Computed values

According to harmonic transition-state theory on optB88-vdW//rev-vdW-DF2, the reaction TiCl4* + SiH3* → TiCl3* + SiH3Cl* on Si-terminated TiSi(210) (axes b < c < a) (remark: the same calculation in rev-vdW-DF2 missed its lab check on barriers) has a log10 k_fwd (s⁻¹ per site, unit coverages) at 200 °C of 3.9, a log10 k_fwd (s⁻¹ per site, unit coverages) at 300 °C of 5.5, a log10 k_fwd (s⁻¹ per site, unit coverages) at 400 °C of 6.6 and a log10 of the reverse rate constant in s⁻¹ at 300 °C, per site at unit coverages of 6.4. At the harmonic transition-state theory on rev-vdW-DF2 level, the reaction Ru(EtCp)2* + H* → Ru(EtCp)* + EtCpH* on Ru(10-15) (EtCpH: 1-ethylcyclopentadiene) (remark: this method missed its lab check on barriers; the saddle is only one stage's, and another may be higher; DFT didn't follow the whole path) shows a log10 k_fwd (s⁻¹ per site, unit coverages) at 200 °C of -0.7, a log10 k_fwd (s⁻¹ per site, unit coverages) at 300 °C of 1.5, a log10 k_fwd (s⁻¹ per site, unit coverages) at 400 °C of 3.1 and a log10 of the reverse rate constant in s⁻¹ at 300 °C, per site at unit coverages of -12.8. At the harmonic transition-state theory on RPBE//rev-vdW-DF2 level, the reaction HCO* → CO* + H* on Si-terminated NbSi2(10-12) (remark: the surface itself rearranges) shows a log10(k_f/s⁻¹) at 200 °C of 2.7, a log10(k_f/s⁻¹) at 300 °C of 4.6, a log10(k_f/s⁻¹) at 400 °C of 5.9 and a log10 of the reverse rate constant in s⁻¹ at 300 °C, per site at unit coverages of -2.3. According to harmonic transition-state theory on rev-vdW-DF2, the surface reaction COH_ads → CO_ads + H_ads on single-crystal Mo(110) (remark: this method missed its lab check on barriers) has a log10(k_f/s⁻¹) at 200 °C of 5.3, a log10(k_f/s⁻¹) at 300 °C of 6.7, a log10(k_f/s⁻¹) at 400 °C of 7.6 and a log10 of the reverse rate constant in s⁻¹ at 300 °C, per site at unit coverages of -1.7.